Calculated properties

DFT-PBE predicts that Li3PTe4 in I-42m, tetragonal has an electron effective mass of 0.73 electron masses.

CHGNet 0.3.0 (machine-learned potential) predicts that YSc2N3 in I4/mmm, tetragonal ((110) biaxial strain, ε = -1.5%) has an energy relative to the unstrained cell of 5.187 meV/atom and a mean in-plane stress, positive in tension of -4.213 GPa.